Simulation summary

crystal, system, method, remark, "direct NMP hole capture cross section, 300 K, charge state +2 [cm²]"
monoclinic gallium(III) oxide, "substitutional selenium on the oxygen site (Se_O), O site with 3 Ga ligands, mean bond length 1.91 Å, net spin moment 1 μB when the charge is +3 and 0 μB when it is +2", DD-r2SCAN + one-dimensional multiphonon theory with HSE06 coupling, "one charge is never the lowest (negative U); the host also self-traps holes; the repulsion is overstated; such values missed their lab check badly, and real capture can be far faster", 1e-23